Calculated properties

r²SCAN on HSE06 geometries run on m-HfO2, iridium at an interstitial site, charge 0, spin 1/2, about C1 symmetry, nucleus: Ir with 4 O at 2.07 to 2.47 Å and 4 Hf at 2.51 to 2.83 Å, part of the defect and with the most spin (remark: this charge is never the stable one) finished: site spin magnetisation (Voronoi-cell integration) = 0.547 electrons
r²SCAN on HSE06 geometries run on rutile SnO2 (space group P42/mnm, No. 136), cadmium incorporated on the tin sublattice, charge -1, spin 1/2, about C2h symmetry, nucleus: Cd with 6 O at 2.15 to 2.23 Å, part of the defect, 2.15 Å from the atom with the most spin finished: site spin magnetisation (Voronoi-cell integration) = 0.144 electrons
DFT-HSE06 run on HfSiO4 (space group I41/amd), vacancy of Si, charge +2, spin 2, about Cs symmetry, nucleus: Hf with 8 O at 2.06 to 2.30 Å, 4.68 Å from the atom with the most spin (remark: a lower, rearranged state exists; the state is in doubt) finished: site spin magnetisation (Voronoi-cell integration) = -0.019 electrons, N_s↑ − N_s↓ in the atom's PAW sphere = -0.001 electrons, net p-electron spin within the atom's projector augmented-wave sphere = -0.001 electrons, d-orbital spin population in the atom's PAW sphere = -0.018 electrons
r²SCAN on HSE06 geometries run on c-Si, indium on a lattice site neighboring gold on a lattice site, charge +1, spin 1/2, about Cs symmetry, nucleus: Si with 4 Si at 2.33 to 2.36 Å, 6.19 Å from the atom with the most spin, mean of 2 alike finished: site spin magnetisation (Voronoi-cell integration) = 0.025 electrons
r²SCAN on HSE06 geometries run on alpha-Al2O3, silver at an interstitial site, charge +2, spin 1/2, about Ci symmetry, nucleus: O with 4 Al at 1.92 to 2.10 Å and 1 Ag at 2.07 Å, 2.07 Å from the atom with the most spin, mean of 4 alike finished: site spin magnetisation (Voronoi-cell integration) = 0.137 electrons
DD-PBE0 on HSE06 geometries run on β-Si3N4 (space group P63/m), interstitial Rh, charge +1, spin 1, about S6 symmetry, nucleus: Si with 4 N at 1.72 to 1.76 Å, 3.47 Å from the atom with the most spin, mean of 6 alike finished: site spin magnetisation (Voronoi-cell integration) = 0.002 electrons
DFT-HSE06 run on w-AlN, hydrogen at an interstitial site neighboring zirconium incorporated on the aluminum sublattice, charge +1, spin 1/2, about Cs symmetry, nucleus: Zr with 5 N at 2.04 to 2.90 Å and 1 H at 2.09 Å, part of the defect, 2.09 Å from the atom with the most spin (remark: this charge is never the stable one) finished: site spin magnetisation (Voronoi-cell integration) = 0.019 electrons, N_s↑ − N_s↓ in the atom's PAW sphere = 0.001 electrons, net p-electron spin within the atom's projector augmented-wave sphere = 0.007 electrons, d-orbital spin population in the atom's PAW sphere = 0.008 electrons, atomic f spin population ρ_f (PAW sphere) = 0.003 electrons
r²SCAN on HSE06 geometries run on C (space group Fd-3m), Mn on C's site, charge +1, spin 1, about C3v symmetry, nucleus: C with 4 C at 1.51 to 1.55 Å, 2.56 Å from the atom with the most spin, mean of 12 alike finished: site spin magnetisation (Voronoi-cell integration) = 0.016 electrons
r²SCAN on HSE06 geometries run on zinc-blende GaP (space group F-43m), Si on Ga's site next to Te on P's site, charge +1, spin 1/2, about C3v symmetry, nucleus: Ga with 4 P at 2.35 to 2.37 Å, 3.35 Å from the atom with the most spin, mean of 3 alike (remark: this charge is never the stable one) finished: site spin magnetisation (Voronoi-cell integration) = 0.021 electrons
r²SCAN on HSE06 geometries run on 4H-SiC, scandium incorporated on the silicon sublattice neighboring boron incorporated on the silicon sublattice, 4H polytype, charge -1, spin 1/2, on the hexagonal site of Si and the quasi-cubic site of Si, about Cs symmetry, nucleus: C with 1 B at 1.74 Å and 3 Si at 1.89 Å, 2.71 Å from the atom with the most spin, mean of 2 alike finished: site spin magnetisation (Voronoi-cell integration) = 0.026 electrons
PBEsol on HSE06 geometries run on β-Ga2O3, silicon incorporated on the gallium sublattice neighboring iron incorporated on the gallium sublattice, charge +1, spin 5/2, on the Ga site with 4 O at a mean 1.84 Å and the Ga site with 6 O at a mean 2.00 Å, about Cs symmetry, nucleus: Fe with 6 O at 1.95 to 2.12 Å, part of the defect and with the most spin finished: site spin magnetisation (Voronoi-cell integration) = 4.060 electrons
DFT-HSE06 run on zinc-blende Si0.5Ge0.5, sulfur incorporated on the silicon sublattice, an ordered alloy, charge +1, spin 1/2, about Td symmetry, nucleus: Ge with 4 Si at 2.40 to 2.41 Å, 3.83 Å from the atom with the most spin, mean of 12 alike finished: site spin magnetisation (Voronoi-cell integration) = 0.009 electrons, N_s↑ − N_s↓ in the atom's PAW sphere = 0.002 electrons, net p-electron spin within the atom's projector augmented-wave sphere = 0.002 electrons, d-orbital spin population in the atom's PAW sphere = 0.001 electrons
r²SCAN on HSE06 geometries run on hexagonal La2O3 (space group P-3m1), Hf on La's site next to a vacancy of La, charge +1, spin 1/2, about C1 symmetry, nucleus: La with 7 O at 2.26 to 2.81 Å, 3.35 Å from the atom with the most spin (remark: a lower, rearranged state exists) finished: site spin magnetisation (Voronoi-cell integration) = 0.005 electrons
PBEsol on HSE06 geometries run on cubic InP (space group F-43m, No. 216), missing indium atom neighboring oxygen incorporated on the phosphorus sublattice, charge -1, spin 1/2, about Cs symmetry, nucleus: P with 3 In at 2.51 to 2.53 Å, 3.98 Å from the atom with the most spin, mean of 2 alike finished: site spin magnetisation (Voronoi-cell integration) = 0.042 electrons
DD-PBE0 on HSE06 geometries run on wurtzite ZnO (space group P63mc), Ag on Zn's site next to Ga on Zn's site, charge +1, spin 1/2, about C1 symmetry, nucleus: Ag with 4 O at 2.08 to 2.43 Å, part of the defect and with the most spin finished: site spin magnetisation (Voronoi-cell integration) = 0.439 electrons
DD-PBE0 on HSE06 geometries run on hexagonal GaN, missing nitrogen atom neighboring cadmium incorporated on the gallium sublattice, charge +1, spin 1/2, about Cs symmetry, nucleus: Ga with 4 N at 1.89 to 1.96 Å, 3.18 Å from the atom with the most spin (remark: this charge is never the stable one) finished: site spin magnetisation (Voronoi-cell integration) = 0.002 electrons
DD-PBE0 on HSE06 geometries run on ordered Hf0.5Zr0.5O2 (space group Pc, No. 7), tungsten incorporated on the hafnium sublattice, polar orthorhombic phase, Hf and Zr in alternate (001) planes, charge -1, spin 3/2, about C1 symmetry, nucleus: Hf with 7 O at 2.04 to 2.24 Å, 3.42 Å from the atom with the most spin finished: site spin magnetisation (Voronoi-cell integration) = 0.006 electrons
r²SCAN on HSE06 geometries run on Ge-I, vacancy neighboring gallium on a lattice site, at the measured lattice, charge -2, spin 1/2, about Cs symmetry, nucleus: Ge with 4 Ge at 2.45 to 2.51 Å, 4.47 Å from the atom with the most spin, mean of 2 alike (remark: probably depends on the cell's size; sensitive to the k-mesh) finished: site spin magnetisation (Voronoi-cell integration) = 0.013 electrons
r²SCAN on HSE06 geometries run on rutile TiO2, iridium incorporated on the titanium sublattice, charge +2, spin 3/2, about D2h symmetry, nucleus: Ir with 6 O at 1.89 to 1.94 Å, part of the defect and with the most spin finished: site spin magnetisation (Voronoi-cell integration) = 1.470 electrons
DFT-HSE06 run on cubic Y2O3 (space group Ia-3), Hf on Y's site next to Hf on Y's site, charge -1, spin 1/2, on the Y site with 6 O at a mean 2.28 Å and the Y site with 6 O at a mean 2.28 Å, about C1 symmetry, nucleus: Y with 6 O at 2.22 to 2.40 Å, 3.8 Å from the atom with the most spin finished: site spin magnetisation (Voronoi-cell integration) = 0.146 electrons, N_s↑ − N_s↓ in the atom's PAW sphere = 0.006 electrons, net p-electron spin within the atom's projector augmented-wave sphere = 0.023 electrons, d-orbital spin population in the atom's PAW sphere = 0.066 electrons, atomic f spin population ρ_f (PAW sphere) = 0.004 electrons
r²SCAN on HSE06 geometries run on monoclinic ZrO2, yttrium incorporated on the zirconium sublattice neighboring fluorine incorporated on the oxygen sublattice, charge +1, spin 1/2, on the O site with 3 Zr at a mean 2.09 Å, about C1 symmetry, nucleus: F with 2 Zr at 2.13 to 2.29 Å and 1 Y at 2.23 Å, part of the defect, 2.82 Å from the atom with the most spin finished: site spin magnetisation (Voronoi-cell integration) = 0.002 electrons
DFT-HSE06 run on rock-salt MgO, missing magnesium atom neighboring aluminum incorporated on the magnesium sublattice, charge +1, spin 1, about C2v symmetry, nucleus: Mg with 6 O at 2.05 to 2.14 Å, 2.14 Å from the atom with the most spin, mean of 4 alike finished: site spin magnetisation (Voronoi-cell integration) = -0.005 electrons, N_s↑ − N_s↓ in the atom's PAW sphere = -0.001 electrons, net p-electron spin within the atom's projector augmented-wave sphere = -0.001 electrons, d-orbital spin population in the atom's PAW sphere = -0.001 electrons
r²SCAN on HSE06 geometries run on alpha-quartz SiO2 (space group P3221, No. 154), tin incorporated on the silicon sublattice neighboring sulfur incorporated on the oxygen sublattice, charge -1, spin 1/2, about C1 symmetry, nucleus: Sn with 3 O at 1.98 to 2.01 Å and 1 S at 2.49 Å, part of the defect and with the most spin finished: site spin magnetisation (Voronoi-cell integration) = 0.393 electrons